Compound; Space group; Theory; Reflectance (450 nm) [%]; Reflectance (550 nm) [%]; Reflectance (633 nm) [%]; Reflectance (650 nm) [%]
Ca2IrZn3Ga4; P-4m2; DFT-r2SCAN; 51; 61; 69; 70
Ni3Zn4; P63/m; DFT-r2SCAN; 44; 54; 62; 63
La2PtCuAu; P21/m; DFT-r2SCAN; 45; 47; 52; 53
MgPdPtZn; F-43m; DFT-r2SCAN; 53; 58; 64; 65
BaCaPd; Pmma; r2SCAN+rVV10; 45; 48; 50; 52
Chevrel-phase SrMo6Se8; -; DFT-r2SCAN; 39; 42; 36; 36
cesium silver iodide Cs2AgI; Cmcm; r2SCAN+rVV10; 17; 24; 29; 29
thulium telluride TmTe2; P4/nmm; r2SCAN+rVV10; 34; 25; 30; 31
Sc6BiP2Te3; C2/m; DFT-r2SCAN; 33; 35; 35; 35
erbium palladium sulfide ErPd3S4; Pm-3n; DFT-r2SCAN; 38; 39; 42; 41
intermetallic YPdGa3; Pnma; DFT-r2SCAN; 54; 54; 54; 53
zirconium iridium arsenide Zr6IrAs2; P-62m; DFT-r2SCAN; 53; 55; 57; 59